Simulation summary

Task: estimate the DFT-r2SCAN result for BiMgPt [F-43m, cubic].
Answer: ε2 at 3 eV excluding the intraband (Drude) term 15 and ε2 at 5 eV excluding the intraband (Drude) term 7.2

Task: estimate the DFT-r2SCAN result for Al2Cu2Zr [I4/mmm, tetragonal].
Answer: ε2 at 0.5 eV excluding the intraband (Drude) term 44, ε2 at 0.75 eV excluding the intraband (Drude) term 40, ε2 at 1 eV excluding the intraband (Drude) term 28, ε2 at 1.25 eV excluding the intraband (Drude) term 18, ε2 at 1.5 eV excluding the intraband (Drude) term 16 and ε2 at 2 eV excluding the intraband (Drude) term 21